[HISS] gallium dangling bond back-bonded to three As atoms with an H atom added, near the interface of Al2O3 on In0.5Ga0.5As(110), d = 1.1 Å into In0.5Ga0.5As, measured from interface 1 (Al2O3 on the upper (110) face of In0.5Ga0.5As) (remark: one site in one model; a lower structure may be missing; not checked against measurements): ΔE_rxn for passivation at EF = (EC + EV)/2 of In0.5Ga0.5As (molecular H2 reservoir, negative = exothermic) = -0.03 eV
[HSE06] N on O's site with added H near the interface of amorphous Al2O3 on β-Ga2O3(-201), β-Ga2O3, d = 5.9 Å from interface 1 (remark: one site in one model; its depth differs with its charge; not checked against measurements): passivation reaction energy (negative if exothermic) exchanging atoms with H2 molecules (Fermi level at mid-gap of β-Ga2O3) = -1.57 eV
[HSE06] normal Si-Si bond with an extra H atom near the interface of SiO2 on the (001) face of Si0.75Ge0.25 strained to Si, within Si0.75Ge0.25, 1.6 Å from interface no. 1 (remark: one site in one model; not checked against measurements): ΔE_rxn for passivation at EF = (EC + EV)/2 of Si0.75Ge0.25 (molecular H2 reservoir, negative = exothermic) = 1.17 eV